Computed values

Compound & Symmetry & Method & Heat of formation [eV/atom] \\
\hline
MgHfZr$_{2}$ & R-3m & r2SCAN & 0.1 \\
BaSrCu3AmO6 & P4mm & r2SCAN & -2.0 \\
ZrTi$_{3}$N & Pm-3m & r2SCAN & -0.7 \\
Na$_{2}$ThGeS$_{4}$ & P2/m & r2SCAN & -1.4 \\
LaScS$_{2}$ & R3m & r2SCAN & -2.2 \\
Ce4O4Se3 & C2/m & r2SCAN & -3.1 \\
RbCu$_{3}$O$_{2}$ & P-3m1 & r2SCAN & -0.8 \\
ZrRh$_{2}$ & P6$_{3}$/mmc & r2SCAN & -0.8 \\
Tl$_{2}$BeSnTe$_{4}$ & I-42m & r2SCAN+rVV10 & -0.3 \\
Ni$_{5}$Ir & Cmmm & r2SCAN & 0.0 \\
Sc$_{4}$CuGaAl$_{2}$ & R-3m & r2SCAN & -0.4 \\
Sc2Ag2In & P4/mbm & r2SCAN & -0.3 \\